{"formula": "PaIr3", "sg": "Pm-3m", "case": "+1.2% biaxial strain parallel to (001)", "xc": "DFT (r2SCAN)", "calculated density [g/cm³]": 19.73, "average nearest-neighbor distance ⟨d_NN⟩ [angstrom]": 2.876, "shortest center-to-vertex distance in the Pa coordination polyhedron [angstrom]": 2.876, "distance from protactinium to the furthest atom in its first coordination sphere [angstrom]": 2.908, "out-of-plane strain ε_⊥ for the (001) orientation [%]": -1.038}
{"formula": "cotunnite HfO2", "sg": "Pnma", "case": "at a pressure of 1.5 GPa", "xc": "DFT-PBE", "distance from oxygen to the furthest atom in its first coordination sphere [angstrom]": 2.272, "volumetric change [%]": -0.663}
{"formula": "ordered In0.75Ga0.25Se0.75S0.25", "case": "two-dimensional (2D) nanosheet, ε_biax = +1.2% in plane", "xc": "HSE06@PBE", "calculated minimum direct band gap [eV]": 2.063}
{"formula": "PbMgSSe", "sg": "P3m1", "xc": "DFT-PBE", "E_form [eV per atom]": -0.81}
{"formula": "MoCrC2", "sg": "P63/mmc", "xc": "DFT-PBEsol", "remark": "doubtful: the average over energy may be far from the value at the Fermi level itself, and can even change the other way", "density of states within about 0.2 eV of the Fermi energy [states/eV per atom]": 0.311}
{"formula": "HfZr2TaN4", "sg": "P3m1", "xc": "DFT-PBE", "cell volume per atom [Å^3/atom]": 11.6}
{"formula": "ordered CuSn0.5Ge0.5O3", "sg": "R3", "xc": "MACE-MPA-0 (machine-learned potential)", "E_form [eV per atom]": -1.24}
{"formula": "CeMg2Si2-type BaPd2As2", "xc": "DFT (r2SCAN)", "lowest zone-centre optic mode frequency (negative when imaginary) [1/cm]": 74.89}